1. gas-phase reaction AlF3 + H2S → AlF2(SH) + HF: ωB97M-V//PBE0-D3(BJ) (remark: not checked against measurements) reaction enthalpy at 298 K 63.5 kJ/mol, Gibbs energy of reaction at 298 K and 1 bar 62 kJ/mol, Gibbs energy of reaction at 500 K and 1 bar 60 kJ/mol, Gibbs energy of reaction at 700 K and 1 bar 58 kJ/mol
2. C2_ads → 2 C$_{ads}$ on IrAl(110) (Al/Ir-term.): harmonic transition-state theory on RPBE//rev-vdW-DF2 (remark: the surface itself rearranges; only an estimate, as no saddle converged) log10 of the forward rate constant in s⁻¹ (200 °C) -13.2, log10 of the forward rate constant in s⁻¹ (300 °C) -8.6, log10 of the forward rate constant in s⁻¹ (400 °C) -5.3, log10 of the backward rate constant in s⁻¹ (300 °C, per site at unit coverages) 5.0
3. Si$_{0.5}$Ge$_{0.5}$(100)-(2×1), with one H on each dimer atom, after replacing 4.9 H per nm² by I, removal of one surface atom as SiI(g), 1.23 nm² cell: rev-vdW-DF2//r²SCAN+rVV10 (remark: not checked against measurements; an upper bound; one random arrangement of the alloy) removal energy (at the easiest site found, with any ligands taken from the surface) 4.77 eV
4. MgO(111) after surface hydroxylation, with 13.1 OH/nm² in bridging positions, Mg atom (in HMgO; bonded to O, and to 3 O of the surface) of the adsorbed product of the step O-Mg(C5H5)* + H2O → O-Mg(OH)* + CpH (earlier: MgCp2 binds at O-H and loses Cp as CpH), coverage 1.09 per nm²: HSE06 ΔSCF on r²SCAN+rVV10 geometries (remark: its lab check passed, but had no case like this; the product may have lower forms) core-level Mg 2p3/2 binding-energy shift (relative to the substrate's own line) 0.92 eV
5. GeSi$_{3}$ (P$\bar{4}$m2, no. 115), $\mathrm{Na_{Si}}$, an ordered alloy, on the 2g site with 2 Si + 2 Ge neighbours at a mean 2.38 Å: HSE (remark: this method missed its lab check on levels) emission width at 300 K (electron capture at charge +1) 0.23 eV
6. Cd + La system (two neutral atoms in free space), lowest electronic state found, relative to the separate atoms: scalar-relativistic CCSD(T) (remark: not checked against measurements; less sure, as one determinant describes the pair poorly) interaction energy (2.2 Å apart) 3.606 eV
7. Ti (P6$_{3}$/mmc, no. 194), F at a vacancy trap site, F next to 5 Ti, including the vacancy's formation, F taken from F2 gas: r²SCAN+rVV10 on rescaled r²SCAN geometries (remark: not checked against measurements) solution energy (without zero-point energy) -2.29 eV, solution energy (with zero-point energy from r2SCAN) -2.26 eV
8. bare TiN(100), reaction [C4H9O3P]H* + MoF6 → [C4H9O3P]MoF5* + HF at a full inhibitor layer of butylphosphonic acid (bound by BuPO3H2 → PC4H10O3* + ½ H2; 5.6 per nm²), less one molecule per cell,, 1.78 nm² cell: r²SCAN+rVV10 (remark: not checked against measurements; from a constrained structure, not a true saddle; the top may be a constrained point on the way into the layer) transition-state energy (relative to the separated reactants) -1.67 eV
9. unsupported 2-cation-layer (100) slab cleaved from ferroelectric o-ZrO$_{2}$ (Pca21), polar axis c, with 2 H2O taken up on each face per 26 Å² cell: r²SCAN+rVV10 (remark: not checked against measurements; sensitive to the arrangement of H; the k-mesh can miss a band edge) electron affinity (from the bulk band edge, mean of both faces) 1.76 eV
10. ligand dissociation step Mo(cyclo[CCHCHCHCHCH])(ad) → cyclo[CCHCHCHCHCH](ad) + Mo(ad) on the Si-terminated (110) facet of Mo$_{3}$Si: r²SCAN+rVV10//rev-vdW-DF2 (remark: this method puts whole depositions too far uphill) reaction energy (each species adsorbed separately) 1.64 eV
11. single Sn atom on freestanding 1H-MoS$_{2}$ monolayer with one S vacancy in the top S layer, at the transition state for passing through: r²SCAN+rVV10 deformation energy of the sheet 8.60 eV
12. amorphous In-Ga-Zn-O (In:Ga:Zn = 5:1:3), O atom (neighbours Zn at 1.91 Å (which has 4 O), In at 2.06 Å (3 O), In at 2.16 Å (6 O), Zn at 2.21 Å (5 O); 3.43 Å from the defect) at an O vacancy holding one H (charge 0; as H on metal; the missing O was bonded to 2 In, 1 Ga and 1 Zn; nearest metals Ga at 2.0 Å, In at 2.1 Å, In at 2.2 Å, Zn at 2.4 Å and In at 3.4 Å): LAK on r²SCAN geometries (remark: not checked against measurements; a learned potential made the glass; this form is never the stable one in HSE06) isotropic ¹⁷O hyperfine coupling -25.9 MHz, principal ¹⁷O hyperfine value (smallest in size) -16.3 MHz, principal ¹⁷O hyperfine value (middle in size) -16.4 MHz, principal ¹⁷O hyperfine value (largest in size) -45.1 MHz
13. gaseous InMe(OH2)⁺, doublet, cation of: aqua(methyl)indium: ωB97X-D3(BJ) zero-point energy 1.595 eV, lowest harmonic wavenumber 64 cm-1, highest harmonic wavenumber 3886 cm-1
14. clean (100)-oriented tungsten surface, one impact of a neutral 25 eV He atom, incident along the normal, on a line that passes 1.18 Å from W at the top and 1.37 Å from W 1.5 Å below the top, slab at 0 K, depths below the host's highest atom, negative above it: r²SCAN molecular dynamics (remark: one trajectory, not a mean) distance from the projectile to its nearest atom (at 0.4 fs) 3.48 Å, distance from the projectile to its nearest atom (at 2.2 fs) 2.88 Å, distance from the projectile to its nearest atom (at 4.1 fs) 2.30 Å, distance from the projectile to its nearest atom (at 6 fs) 1.78 Å, distance from the projectile to its nearest atom (at 8 fs) 1.38 Å, distance from the projectile to its nearest atom (at 10.1 fs) 1.37 Å
15. antipolar Pbca Hf$_{0.5}$Zr$_{0.5}$O$_{2}$ (010) slab in vacuum (6 cation layers), indexed on a 10.0 × 5.2 × 5.1 Å cell, Hf and Zr in alternate planes, with 5 H2O taken up on each face per 51 Å² cell: one-shot HSE06 on r²SCAN+rVV10 orbitals and geometries (remark: this method missed its lab check; some molecules are loosely bound and turn easily; sensitive to the arrangement of H; the k-mesh can miss a band edge) ionisation energy (from the bulk band edge, face with the higher vacuum level) 6.82 eV, ionisation energy (from the bulk band edge, face with the lower vacuum level) 6.61 eV
16. second transition state in the aqueous cleavage of the Si-Si bond of SiH2(OH)-Si(SiH3)3 (a cluster model of silicon) by OH⁻, 3 further explicit waters, etchant at 1 mol/L, associative path; at this point: Si-Si breaks: B3LYP-D4/C-PCM Si-Si distance (bond to the leaving group) 2.724 Å, magnitude of the imaginary frequency 107 cm-1